Calculated properties

MACE-MPA-0 (machine-learned potential) run on Ba2O3 (I41md) finished: V/N = 20 Å3/atom
PET-MAD-S 1.6 (machine-learned potential) run on tetragonal Cu6TaNbTe8 (#111), +1.6% biaxial strain in the (110) plane finished: V/N = 27 Å3/atom